{"compound": "AuCu3-type YIn3", "space_group": "Pm-3m", "method": "DFT-LDA", "DOS near EF (about ±0.2 eV) [states/eV per atom]": 0.432, "average band velocity magnitude at EF [10⁵ m/s]": 7.267}